| Formula | Case | Functional | Remark | Result |
|---|---|---|---|---|
| V_O + H near the interface of a-SiO$_{2}$ on a-InGaZnO$_{4}$ (model 2) | 1.7 Å into the a-SiO$_{2}$ from interface 1 | HSE06 hybrid DFT | one site in one model; the passivant doesn't stay bonded at the defect | net spin moment (charge state +3) 0.00 μB; length of the H atom's shortest bond, to O (charge state +3) 0.973 Å; intrinsic atomic orbital (IAO) charge of the H atom (charge state +3) 0.40 e |
| a Si dangling bond (backed by three Si) with added OH near the interface of nitrided SiO2 on Si(001) | 1.4 Å into the Si from interface 1 | HSE06 hybrid DFT | one site in one model | net spin moment (charge state 0) 0.00 μB |
| C_ad on free-standing ML 2H-WS$_{2}$ | - | HSE06 hybrid DFT | the same atoms are lower as another defect; such sites, shapes and spins missed their lab check | net spin moment (charge +2) 0.0 μB; distance from the C atom to its nearest neighbour, S (charge +2) 1.81 Å; height of the C atom above the sheet's outer atomic plane (charge +2) 0.31 Å; Bader charge of the C atom (charge +2) -0.58 e; net spin moment (charge +1) 1 μB; distance from the C atom to its nearest neighbour, S (charge +1) 1.61 Å |
| Rh substitutional at the Mo site of freestanding single-layer 2H-MoS$_{2}$ | - | HSE06 hybrid DFT | such sites, shapes and spins missed their lab check | net spin moment (charge +2) 1 μB; distance from the Rh atom to its nearest neighbour, S (charge +2) 2.33 Å; Bader charge of the Rh atom (charge +2) 0.35 e; net spin moment (charge +1) 0.0 μB; distance from the Rh atom to its nearest neighbour, S (charge +1) 2.31 Å; Bader charge of the Rh atom (charge +1) 0.35 e |
| vacancy of Mo in free-standing monolayer MoSSe (Janus 2H) | - | HSE06 hybrid DFT | may be a broken-symmetry spin state; such sites, shapes and spins missed their lab check | net spin moment (charge +1) 1 μB |
| an O vacancy with added NH near the interface of amorphous Al2O3 on amorphous InGaZnO4 | 6.4 Å into the amorphous InGaZnO4 from interface 1 | HSE06 hybrid DFT | one site in one model; the passivant doesn't stay bonded at the defect | net spin moment (charge state +3) 1 μB; largest Hirshfeld spin of one atom, on O (charge state +3) 0.47 μB |
| V_O–H complex near the a-Al$_{2}$O$_{3}$/bixbyite In$_{2}$O$_{3}$(001) interface | 0.1 Å into the a-Al$_{2}$O$_{3}$ from interface 1 | HSE06 hybrid DFT | one site in one model; the passivant doesn't stay bonded at the defect | net spin moment (charge state +3) 0.00 μB; length of the H atom's shortest bond, to O (charge state +3) 0.984 Å; intrinsic atomic orbital (IAO) charge of the H atom (charge state +3) 0.38 e |
| an O vacancy near the interface of orthorhombic Hf0.5Zr0.5O2(100) on amorphous SiO2 | 0.4 Å into the orthorhombic Hf0.5Zr0.5O2 from interface 2, at a site bonded to 1 Hf + 1 Zr | HSE06 hybrid DFT | one site in one model | net spin moment (charge state 0) 0.00 μB; shortest distance across the vacancy, Hf-Zr (charge state 0) 3.15 Å |
| C vacancy near the interface of SiO2 on 4H-SiC(11-20) | 3.8 Å past interface 2 into 4H-SiC, position bonded to 4 silicon atoms | HSE06 hybrid DFT | one site in one model | net spin moment (charge state +2) 0.00 μB; shortest distance across the vacancy, Si-Si (charge state +2) 3.25 Å |
| Ti_ad on free-standing ML 2H-WTe$_{2}$ | - | HSE06 hybrid DFT | the same atoms are lower as another defect; such sites, shapes and spins missed their lab check | net spin moment (charge +2) 2 μB; distance from the Ti atom to its nearest neighbour, Te (charge +2) 2.72 Å; height of the Ti atom above the sheet's outer atomic plane (charge +2) 1.66 Å; Bader charge of the Ti atom (charge +2) 1.24 e; net spin moment (charge +1) 3 μB; distance from the Ti atom to its nearest neighbour, Te (charge +1) 2.82 Å |
| O_ad on free-standing ML 2H-MoTe$_{2}$ | - | HSE06 hybrid DFT | the same atoms are lower as another defect; may be a broken-symmetry spin state; such sites, shapes and spins missed their lab check | net spin moment (charge -1) 1 μB |
| C_S in free-standing monolayer 1T-ZrS$_{2}$ | - | HSE06 hybrid DFT | the same atoms are lower as another defect; such sites, shapes and spins missed their lab check | net spin moment (charge -2) 0.0 μB; distance from the C atom to its nearest neighbour, Zr (charge -2) 2.07 Å; Bader charge of the C atom (charge -2) -1.65 e |
| H interstitial near the interface of pseudomorphic Al$_{0.25}$Ga$_{0.75}$N with GaN(0001) | Al$_{0.25}$Ga$_{0.75}$N/GaN(000-1) (N face) interface 2, 2.5 Å into the GaN, 1 N bonded at q = +1, 3 Ga bonded at q = -1 | HSE06 hybrid DFT | one site in one model | net spin moment (charge state +1) 0.00 μB; length of the H atom's shortest bond, to N (charge state +1) 1.005 Å; intrinsic atomic orbital (IAO) charge of the H atom (charge state +1) 0.24 e |
| undercoordinated Si atom with three Si neighbours near the interface of an Al-doped HfO$_{2}$/SiO$_{2}$ stack on Si(001) | 0.7 Å inside the Si from interface 1, where its top (001) surface meets SiO$_{2}$ | HSE06 hybrid DFT | one site in one model | net spin moment (charge state +1) 0.00 μB; length of the Si atom's shortest bond, to Si (charge state +1) 2.276 Å; intrinsic atomic orbital (IAO) charge of the Si atom (charge state +1) 0.22 e |
| indium on the hafnium site near the interface of a-HfO$_{2}$ on a-InGaZn$_{4}$O$_{7}$ | 5-coordinated site (all O) in amorphous HfO$_{2}$, 0.7 Å away from interface 1 | HSE06 hybrid DFT | one site in one model | net spin moment (charge state -1) 0.00 μB; length of the In atom's shortest bond, to O (charge state -1) 1.996 Å; intrinsic atomic orbital (IAO) charge of the In atom (charge state -1) 1.11 e |
| V_O with added N near the a-HfO$_{2}$/a-In$_{3}$GaZn$_{2}$O$_{8}$ interface | 0.5 Å into the a-In$_{3}$GaZn$_{2}$O$_{8}$ from interface 1 | HSE06 hybrid DFT | one site in one model | net spin moment (charge state 0) 1 μB; length of the N atom's shortest bond, to Ga (charge state 0) 1.865 Å; intrinsic atomic orbital (IAO) charge of the N atom (charge state 0) -0.86 e; largest Hirshfeld spin of one atom, on N (charge state 0) 0.77 μB |